InN(0001)-(2×2)-In_ad, clean surface, neutral O atom on N's site, 1.30 nm² surface cell / r²SCAN+rVV10 (remark: this method missed its lab check; the polar slab has an unscreened field) / E_seg (layer 6 → layer 2), negative if favorable: -0.83 eV / segregation energy from layer 6 to layer 4, negative if favorable: -0.14 eV
H-covered 4H-SiC(0001), neutral N atom on C's site, 0.98 nm² surface cell / RPBE//r²SCAN+rVV10 (remark: r2SCAN+rVV10 missed its lab check) / E_seg (layer 6 → layer 2), negative if favorable: -0.07 eV / segregation energy from layer 6 to layer 4, negative if favorable: 0.07 eV